compound & theory & remark & result \\
\hline
the reaction CHCHCHCHC* → CHCHCHC* + CH* on Al/Ni-terminated NiAl(110) & harmonic transition-state theory on rev-vdW-DF2 & this method missed its lab check on barriers & log10 of the forward rate constant in s⁻¹ (200 °C) -2.8; log10 of the forward rate constant in s⁻¹ (300 °C) 0.0; log10 of the forward rate constant in s⁻¹ (400 °C) 1.9; log10 of the backward rate constant in s⁻¹ (300 °C, per site at unit coverages) 3.6 \\
dissociation of adsorbed SiH₂SiH₂ into 2 adsorbed SiH₂ on the Si-terminated tetragonal MoSi₂(112) surface & harmonic transition-state theory on rev-vdW-DF2 & this method missed its lab check on barriers & log10 of the forward rate constant in s⁻¹ (200 °C) 2.7; log10 of the forward rate constant in s⁻¹ (300 °C) 4.4; log10 of the forward rate constant in s⁻¹ (400 °C) 5.5; log10 of the backward rate constant in s⁻¹ (300 °C, per site at unit coverages) 3.1 \\
loss of one H atom from adsorbed Co(CH₂CHCH₂) to the Co(0001) surface, leaving Co(CH₂CHCH)* and H* & harmonic transition-state theory on rev-vdW-DF2 & this method missed its lab check on barriers & log10 of the forward rate constant in s⁻¹ (200 °C) 8.1; log10 of the forward rate constant in s⁻¹ (300 °C) 9.0; log10 of the forward rate constant in s⁻¹ (400 °C) 9.7; log10 of the backward rate constant in s⁻¹ (300 °C, per site at unit coverages) 7.1 \\
the reaction HI* + O* → OH* + I* on Al-terminated Al3Ti(110) & harmonic transition-state theory on r²SCAN+rVV10//rev-vdW-DF2 & the same calculation in rev-vdW-DF2 missed its lab check on barriers & log10 of the forward rate constant in s⁻¹ (200 °C, per site at unit coverages) 13.0; log10 of the forward rate constant in s⁻¹ (300 °C, per site at unit coverages) 13.0; log10 of the forward rate constant in s⁻¹ (400 °C, per site at unit coverages) 13.0; log10 of the backward rate constant in s⁻¹ (300 °C, per site at unit coverages) 7.1 \\
loss of one O atom from adsorbed RhO(CH₂CHCH₂) to the Rh(111) surface, leaving Rh(CH₂CHCH₂)* and O* & harmonic transition-state theory on rev-vdW-DF2 & this method missed its lab check on barriers & log10 of the forward rate constant in s⁻¹ (200 °C) 11.1; log10 of the forward rate constant in s⁻¹ (300 °C) 11.4; log10 of the forward rate constant in s⁻¹ (400 °C) 11.6; log10 of the backward rate constant in s⁻¹ (300 °C, per site at unit coverages) 10.9 \\
CH₂CH* → C₂H₂* + H* step on the Si-terminated RhSi(011) slab (MnP prototype, axes b < a < c) & harmonic transition-state theory on optB88-vdW//rev-vdW-DF2 & the same calculation in rev-vdW-DF2 missed its lab check on barriers & log10 of the forward rate constant in s⁻¹ (200 °C) -0.6; log10 of the forward rate constant in s⁻¹ (300 °C) 1.5; log10 of the forward rate constant in s⁻¹ (400 °C) 3.0; log10 of the backward rate constant in s⁻¹ (300 °C, per site at unit coverages) 3.1 \\
cleavage of chlorine from surface-bound Al(C₂H₅)Cl₂, with Al(C₂H₅)Cl and Cl both staying adsorbed, on Al₃Ta(110) terminated by aluminum & harmonic transition-state theory on rev-vdW-DF2 & this method missed its lab check on barriers & log10 of the forward rate constant in s⁻¹ (200 °C) 7.9; log10 of the forward rate constant in s⁻¹ (300 °C) 8.9; log10 of the forward rate constant in s⁻¹ (400 °C) 9.5; log10 of the backward rate constant in s⁻¹ (300 °C, per site at unit coverages) 12.2; log10 of the reaction probability per collision from the gas (300 °C) 0.0 \\
the reaction CH3N(CH3)CH2CH2NCH3* → CH3N(CH3)CH2CHNCH3* + H* on Ni/Si-terminated NiSi(111) & harmonic transition-state theory on RPBE//rev-vdW-DF2 & - & log10 of the forward rate constant in s⁻¹ (200 °C) 0.7; log10 of the forward rate constant in s⁻¹ (300 °C) 2.9; log10 of the forward rate constant in s⁻¹ (400 °C) 4.4; log10 of the backward rate constant in s⁻¹ (300 °C, per site at unit coverages) -0.5 \\